Calculated properties

[DFT-HSE06] O vacancy with 2 N in place of 2 O beside it near the interface of amorphous SiO2 on β-Ga2O3(-201), 1.0 Å from interface 1 on the β-Ga2O3 side (remark: one site in one model; shallow levels aren't counted; involves a charge at which two N have bonded as N2 or its anion; the defect moves or rebonds away from this site; includes a wider rearrangement of the stack): ground-state charge q at the p-type limit (E_F = VBM) of β-Ga2O3 = 4 e, stable charge state at E_F = CBM of β-Ga2O3 = 0.00 e